compound, symmetry, functional, shear modulus (Hill average) [GPa], Young's modulus (Hill average) [GPa], elastic constant C11 [GPa], elastic constant C12 [GPa], elastic constant C13 [GPa], elastic constant C33 [GPa]
Ga4Al2PSb5, No. 156, PET-OMat-S (machine-learned potential), 28.85, 72.32, 89.79, 32.36, 22.58, 105.2
CaSeO4, No. 88, PET-OMAD-S (machine-learned potential), 42.58, 109.1, 159.4, 63.78, 50.25, 113.4